rev-vdW-DF2 gives one Ag atom on free-standing pristine monolayer 1H-TaS2 (where it lands, in a periodic sheet of 48 atoms) a work function Φ from the vacuum level on the atom's side of 5.50 eV.